DFT results

Crystal; Symmetry; Functional; Result
FrMnFeF6; Imma; r2SCAN+U; "hole effective mass along the a axis 1.1 m_e; m_h* (∥ c) 7.1 m_e; effective hole mass parallel to b 7.6 m_e"
Sr3Co2RhO9; C2; r2SCAN+U; "effective mass of holes at 3° to the a-axis 4.3 m_e; effective hole mass parallel to b 4.8 m_e; hole effective mass m_h* at 3° from the (001) normal 14 m_e"
CdH3SI3; Pm; r2SCAN+rVV10; "m_h* (∥ c) 1.2 m_e; effective hole mass parallel to b 1.3 m_e; hole effective mass along a* 37 m_e"
Rb3TlV2Cl9; C2/m; r2SCAN+U+rVV10; m* of holes at 8° from the normal to (100) 45 m_e